crystal & system & method & remark & ¹⁷⁷Hf isotropic hyperfine parameter a$_{iso}$ [MHz] & b(¹⁷⁷Hf) in A∥ = a + 2b [MHz] \\
\hline
baddeleyite-type HfO$_{2}$ & oxygen-site nitrogen adjacent to an oxygen monovacancy, charge 0, spin 1/2, on the O site with 4 Hf at a mean 2.20 Å and the O site with 3 Hf at a mean 2.08 Å, about C1 symmetry, nucleus: Hf with 6 O at 2.06 to 2.25 Å and 1 N at 2.19 Å, 6.16 Å from the atom with the most spin & DD-PBE0 on HSE06 geometries & hardly checked against measurements for such a metal; the orbital term is left out, and may be large; the isotropic part lacks core polarization & 19.3 & 0.87 \\